DFT results

## TcAu2Tl5 (space group P3)
r²SCAN results
magnetization M: 0.00 μ_B/atom

## Sr2RuO5 (space group Cmce)
r²SCAN results
calculated electronic band gap: 0.00 eV

## Mg4Fe4Co2AlGe6 (space group Cmm2)
r²SCAN results
magnetization M: 0.00 μ_B/atom

## CaHfO (space group Cmcm)
r²SCAN results
V/N: 16.9 Å3/atom